First-principles data

We ran PBEsol on r2SCAN geometries on an extra Rh atom in amorphous SiO2 (Fermi level at mid-gap) (remark: not checked against measurements; a learned potential made the glass) and found that its thermodynamically stable charge state is 0.00 e. When gaseous Ge(OEt)3⁺ (singlet, cation of: triethoxogermanium) is calculated with ωB97X-D3(BJ), the Ge partial atomic charge (Hirshfeld) is 0.83 e and the Hirshfeld charge on each ethoxo ligand is 0.06 e. We ran DD-PBE0 on N on O's site in amorphous InGaZnO4 (at an O site originally bonded to Ga at 1.93 Å, Zn at 1.95 Å, Ga at 1.97 Å, Fermi level at the conduction band minimum, against ½N2 and ½O2) (remark: a learned potential made the glass; not checked against measurements, and a related check on crystals missed; one site in one model; includes a lasting rearrangement of the glass) and found that its formation energy at charge +1 is 5.79 eV. We ran r2SCAN+rVV10 on vacancy-compensated Co-doped Pca2₁ Hf₀.₅Zr₀.₅O₂, Co on 3.12% of cation sites and vacancies on 1.56% of O sites (cell relaxed to zero stress, single Zr₁₆Hf₁₅CoO₆₃ SQS, all units switched together via the tetragonal structure) (remark: this method missed its lab check; real films switch at far lower fields) and found that its intrinsic coercive field from the maximum slope of the switching path, forward is 11.3 MV/cm and its intrinsic switching field from the maximum slope of the energy path, backward is 10.4 MV/cm. When a rearranged model of OH-containing a-SiO₂ with HCl adsorbed at an areal density of 5.5 nm⁻² (surface area of 1.45 nm² per cell) is calculated with RPBE//r2SCAN+rVV10 (remark: a rebuilt layer, which a real surface needn't reach; one patch of a glass that a learned potential made), the vacuum level shift relative to the unmodified surface, referenced to the electrostatic potential deep in the slab is 1.07 eV. When polar orthorhombic (Pca21) Hf0.5Zr0.5O2 (clamped to the polar phase's (001) plane at 0% biaxial strain, in its own lowest orientation, one quasi-random Hf16Zr16O64 cell) is calculated with PBEsol (remark: not checked against measurements), the energy relative to the polar orthorhombic Pca2_1 film is 0.0 meV per formula unit. We ran a collision-limit estimate on ωB97M(2)//PBE0-D3(BJ) on the gas-phase reaction AlMe2(OiPr) → AlMe(OiPr) + Me (remark: not checked against measurements) and found that its upper bound on log10(k∞/s⁻¹) at 200 °C is -20.7, its upper bound on log10(k∞/s⁻¹) at 300 °C is -13.9 and its upper bound on log10(k∞/s⁻¹) at 400 °C is -9.1. We ran r2SCAN+rVV10 on rescaled PBEsol geometries on O atom adsorption on the (0001) surface of Ru (elemental ruthenium) [No. 194] (unreconstructed vicinal (01-19) surface, close-packed A-type step (square microfacet), alternating A and B steps, average terrace width 10.5 Å, one O per 8.1 Å of step length) (remark: not checked against measurements; the binding is too near zero to tell its sign) and found that its step-edge binding energy Eb (most favourable terrace site to most favourable step site, positive for attraction to the step) is 0.04 eV, its shift in step-edge energy per unit length for terrace-to-step transfer of oxygen is -5 meV/Å, its base-10 logarithm of the occupation of the most favourable step site relative to the most favourable terrace site (dilute Boltzmann approximation, 25 °C) is 0.7, its base-10 logarithm of the occupation of the most favourable step site relative to the most favourable terrace site (dilute Boltzmann approximation, 200 °C) is 0.4 and its base-10 logarithm of the occupation of the most favourable step site relative to the most favourable terrace site (dilute Boltzmann approximation, 400 °C) is 0.3. We ran r2SCAN with HSE06 band edges on phosphorus at an interstitial site (Pᵢ) in ordered Hf₀.₅Zr₀.₅O₂ [No. 65] (remark: a lower state may be missing; a charge may not be stable) and found that its zero-phonon line energy E_ZPL for capture of a hole by the defect with charge -4 is 4.61 eV, its lattice relaxation energy for hole capture by the -4 charge state is 0.68 eV, its average phonon energy ⟨ħω⟩ for hole trapping at a defect of charge -4 is 64 meV, its Huang–Rhys factor S (lower bound, hole capture, q = -4) is 10.7, its crossing-point barrier for nonradiative multiphonon hole capture by the center in charge state -4 is 5.71 eV and its photoluminescence linewidth at room temperature for recombination of a valence-band hole with the defect in charge state -4 is 0.53 eV. When an O atom (bonded to 2 In and 2 Zn at 1.96 to 2.22 Å) in amorphous In-Ga-Zn oxide (In:Ga:Zn = 2:1:1) (defect-free, quenched sample 1) is calculated with HSE06 on r2SCAN geometries (remark: such values missed their lab check; a learned potential made the glass), the C_Q(¹⁷O) is -3.22 MHz. When dissociative electron capture by gaseous ZrH₂F to give ZrHF + H⁻ is calculated with CCSD(T)//ωB97X-D3(BJ) (remark: not checked against measurements), the 0 K thermochemical threshold energy is 2.48 eV. We ran r2SCAN-D4/SMD//B3LYP-D4 on aqueous-phase Si–Si bond scission by water (aided by NH₃) in the SiH(SiH₃)₂-SiH₃ cluster model of Si (microsolvated by 3 extra waters, 1 mol/L etchant, associative route) (remark: this method missed its lab check) and found that its relative Gibbs energy of the post-reaction complex (25 °C, separated reactants as zero) is -29.4 kJ/mol.